{"formula": "hydroxylated m-HfO2(-111) (2.3 terminal OH/nm², 2.3 bridging OH/nm²)", "case": "reaction O-H* + Ru(tmm)(CO)3 → O-Ru(CO)3(tmm·H)* (Ru(tmm)(CO)3 = tricarbonyl(trimethylenemethane)ruthenium), surface cell area 1.31 nm², p = 10 Pa", "xc": "transition-state theory on ωB97M-V//r²SCAN+rVV10", "remark": "r2SCAN+rVV10 missed its lab check on sticking probabilities; a lower path may exist; includes a surface proton's move; the adsorbed and transition states count from slightly different forms of the surface; the product can fall back, so it assumes a further step that takes 1 s; the reference surface relaxed to a lower form; the surface rearranged as it relaxed; with estimated vibrations", "log10 of the net rate per site in s⁻¹, ignoring competing reactions (150 °C)": -10.6, "log10 of the net rate per site in s⁻¹, ignoring competing reactions (250 °C)": -10.8, "log10 of the net rate per site in s⁻¹, ignoring competing reactions (350 °C)": -11.4, "log10 of the net rate per site in s⁻¹, ignoring competing reactions (450 °C)": -11.9}